* amorphous In-Ga-Zn oxide (In:Ga:Zn = 4:1:1), O atom (bonded to 2 In and 1 Zn; 3.29 Å from the defect) at an O vacancy (charge 0; the missing O was bonded to 3 In; nearest metals In at 1.7 Å, In at 2.1 Å, In at 2.5 Å, In at 3.1 Å and In at 3.1 Å): DFT (r2SCAN) (remark: not checked against measurements; a learned potential made the glass; it may ionize in a larger cell; with the core hole its sign may differ) O 1s binding energy shift in the initial-state approximation, relative to the O mean in the pristine film -0.15 eV, initial-state O 1s core-level shift (CLS) from the same atom's binding energy in the pristine structure 0.08 eV
* dissociation of adsorbed SiH2Cl2 into SiH2Cl* and Cl* on the Co/Si-terminated (100) surface of CoSi at an EtCp precoverage of 1.9 nm⁻², surface cell area 1.56 nm²: harmonic transition-state theory on r²SCAN+rVV10//rev-vdW-DF2 (remark: the same calculation in rev-vdW-DF2 missed its lab check on clean surfaces' barriers; the barrier may be too high, as the path starts above the reactants' lowest state; the slab's lower magnetic state isn't used) log10 of the backward rate constant in site⁻¹ s⁻¹ at 300 °C and unit coverages 4.5, log10 of the unblocked reaction probability per gas-surface encounter at 300 °C (no blocking by the layer) 0.0
* β2(2×4) reconstruction of otherwise bare GaAs(001), reaction AsH2C(CH3)3(g) + CH3* → AsHC(CH3)3* + CH4(g) (exchange with a surface group; the molecule's H atom bonds to the surface group's C atom, and the rest of the molecule stays on the surface) at a surface Ga atom at the trench's edge, As-H at a neighbouring site, 2.55 nm² periodic surface cell: HSE06-D3(BJ)//r²SCAN+rVV10 (remark: not checked against measurements) ΔE‡ (from the adsorbed state) 1.60 eV, relative energy of the transition state (zero = separated reactants) 0.26 eV, energy barrier of the reverse surface reaction, from adsorbed products 1.11 eV
* 4H-SiC in P63mc, Au on Si's site, 4H polytype, charge -2, spin 1/2, on the hexagonal site of Si, about Cs symmetry, nucleus: Si with 4 C at 1.80 to 1.91 Å, 3.07 Å from the atom with the most spin, mean of 2 alike: hybrid DFT (HSE06) net unpaired spin inside the atomic Voronoi polyhedron 0.008 electrons, s-projected spin magnetization within the atom's PAW sphere 0.001 electrons, p-orbital spin population in the atom's PAW sphere 0.001 electrons, d-orbital spin population in the atom's PAW sphere 0.002 electrons
* C in Fd-3m, As on C's site next to Be on C's site, charge 0, spin 1/2, about C3v symmetry, nucleus: C with 4 C at 1.53 to 1.54 Å, 6.2 Å from the atom with the most spin, mean of 3 alike: DD-PBE0 on HSE06 geometries isotropic HFCC for ¹³C 4.74 MHz, dipolar ¹³C hyperfine coupling constant T (A∥ = a_iso + 2T) 0.92 MHz, net unpaired spin inside the atomic Voronoi polyhedron 0.006 electrons
* third transition state in the aqueous cleavage of the Si-N bond of Si(NHSiH3)2(NH2)-NH2 (a cluster model of silicon nitride) by OH⁻ with N(CH3)4⁺, 3 further explicit waters, etchant at 1 mol/L, its parts already together, associative path; at this point: Si-N breaks: ωB97M-V/SMD//B3LYP-D4 Wiberg bond index (WBI) for the Si-N bond to the departing group 0.18, IAO charge on the central Si atom 1.74 e, net atomic charge of the leaving N from IAO population analysis -0.82 e
* a single Au adatom on monolayer 1T-ZrS2: transition-state theory on HSE06//r²SCAN+rVV10 with r²SCAN+rVV10's prefactor (remark: the same calculation in r2SCAN+rVV10 missed its lab check on barriers; the program warned about an electronic state; may depend on the cell and k-mesh) single-path hopping rate in the most favourable direction at 25 °C 9.7e+07 s⁻¹, single-path hopping rate in the most favourable direction at 100 °C 7e+08 s⁻¹, single-path hopping rate in the most favourable direction at 250 °C 6.7e+09 s⁻¹, single-path hopping rate in the most favourable direction at 400 °C 2.3e+10 s⁻¹
* the reaction H2O* + I* → HI* + OH* on Al/Cu-terminated η2-CuAl(001) (axes b < c < a): optB88-vdW//rev-vdW-DF2 (remark: not checked against measurements) energy change of the surface reaction, each species adsorbed on its own 0.78 eV
* ZB GaN containing 16.7% beryllium and 16.7% zirconium (cation basis), cell and ions relaxed to zero stress, single Ga32Be8Zr8N48 SQS cell: r²SCAN+rVV10 mean Bader charge on Ga atoms 1.62 e, mean Bader charge on Zr atoms 2.27 e, mean Bader charge on Be atoms 1.73 e, mean Bader charge on N atoms -1.75 e
* Ga DB backed by three N atoms near the interface of SiO2 with the polar faces of Al0.25Ga0.75N, 0.6 Å into the Al0.25Ga0.75N from interface 1, the metal face, (0001), of Al0.25Ga0.75N against SiO2, total charge 0, reaction: among the atoms of Ga-H + H2O, a step that breaks Ga-H, Ga-O and O-H and forms Al-O, Ga-O and H-H: r²SCAN+rVV10 (remark: one path at one site in one model; may include a change elsewhere in the stack; not checked against measurements) energy of reaction (final minus initial state) 0.93 eV
* V_O + 2H defect close to the Al2O3/GaN(0001) interface, interface 1 between GaN (Ga face, (0001)) and amorphous Al2O3, 0.8 Å into the Al2O3: hybrid DFT (HSE06) (remark: one site in one model; a lower structure may be missing; includes a wider rearrangement of the stack; not checked against measurements) binding energy (positive if bound) relative to 2 separate atoms of interstitial H 5.1 Å into the amorphous Al2O3 (Fermi level at mid-gap of GaN) -1.79 eV
* reaction Si(CH3)3(N(C(CH3)(NCH3))(CH3))* → Si(CH3)2(N(C(CH3)(NCH3))(CH3))* + CH3* on Co(0001): optB88-vdW//rev-vdW-DF2 (remark: the same calculation in rev-vdW-DF2 missed its lab check) intrinsic activation energy of the surface step, from the adsorbed reactant 0.89 eV, ETS relative to the gas-phase reactant -0.54 eV
* Ag (metallic silver) in Fm-3m, vacancy-trapped chlorine, Cl coordination: 12 Ag, incl. E_f(vacancy), Cl source: Cl2 gas: PBEsol on rescaled r²SCAN geometries (remark: not checked against measurements) energy of solution ΔE_sol (ZPE not included) 0.13 eV, impurity solution energy after r2SCAN zero-point correction 0.13 eV
* non-polar orthorhombic (Pbcn) HfO2 with Y on 6.25% of the cation sites and compensating vacancies on 1.56% of the O sites, clamped to the polar phase's (111) plane at +3% biaxial strain, in its own lowest orientation, one quasi-random Hf30Y2O63 cell: DFT (r2SCAN) (remark: not checked against measurements) calculated energy band gap (counting any defect levels) 4.0 eV
* tetragonal (P42/nmc) Hf0.5Zr0.5O2 with Sr on 6.25% of the cation sites and compensating vacancies on 3.12% of the O sites, clamped to the polar phase's (001) plane at -2% biaxial strain, in its own lowest orientation, one quasi-random Hf15Zr15Sr2O62 cell: DFT (PBEsol) (remark: the same calculation in r2SCAN+rVV10 missed its lab check; the tetragonal cell is distorted, and is tetragonal only on average) ΔE vs. polar Pca21 film -22.7 meV per formula unit
* second transition state in the aqueous cleavage of the Ge-Ge bond of Ge(SiH3)2(OH)-GeH3 (a cluster model of SiGe) by OH⁻, 3 further explicit waters, etchant at 1 mol/L, associative path; at this point: Ge-Ge breaks: B3LYP-D4/C-PCM d(Ge–Ge) for the bond to the leaving group 3.683 Å, imaginary-mode frequency νi (magnitude) 59 cm⁻¹